## hydroxylated monoclinic HfO2 (-111) facet with 2.3 terminal OH and 2.3 μ-OH groups per nm², surface O atom (bonded to 3 Hf, and to Zr of the adsorbate; 1.4 Å below the adsorbate-free surface's top heavy atom) beside the adsorbed product of the step O-H* + O-Zr(NMe2)3* → (O)2Zr(NMe2)2* + HNMe2 (earlier: Zr(NMe2)4 binds at O-H and loses NMe2 as HNMe2), θ = 0.76 nm⁻²
r²SCAN+rVV10 results
remark: the product may have lower forms
shortest O-Hf bond distance: 2.08 angstrom
maximum bond distance r_max(O–Hf): 2.28 angstrom
O–Zr bond length to the adsorbate: 2.59 angstrom